Simulation summary

formula & space group & functional & remark & result \\
\hline
Sn$_2$SiGe$_3$ & Cm & PBE & - & average distance d$_{avg}$ from Si to the 4 nearest atoms 2.516 Å; average distance d$_{avg}$ from Ge to the 4 nearest atoms 2.564 Å \\
SiGe$_5$N$_8$ & Pm & PBEsol & - & average distance d$_{avg}$ from Si to the 4 nearest atoms 1.763 Å; average distance d$_{avg}$ from Ge to the 4 nearest atoms 1.836 Å \\
Sn$_3$Ge$_4$Si$_3$ & Cm & PBE & - & average distance d$_{avg}$ from Si to the 4 nearest atoms 2.552 Å \\
SiGe3N4O2 & P1 & PBE & - & average distance d$_{avg}$ from Si to the 4 nearest atoms 1.717 Å \\
Ge9Sn2Si & Cm & LDA & - & average distance d$_{avg}$ from Si to the 4 nearest atoms 2.383 Å; average distance d$_{avg}$ from Sn to the 4 nearest atoms 2.584 Å \\
Li$_2$ZnSi$_2$O$_6$ & P2 & PBE & - & average distance d$_{avg}$ from Si to the 4 nearest atoms 1.638 Å \\
InSi2NbO8 & I-4m2 & PBEsol & doubtful & average distance d$_{avg}$ from Si to the 4 nearest atoms 1.632 Å \\
Ge$_3$SnSi$_2$N$_8$ & C2 & PBEsol & - & average distance d$_{avg}$ from Si to the 4 nearest atoms 1.746 Å; average distance d$_{avg}$ from Sn to the 4 nearest atoms 2.001 Å \\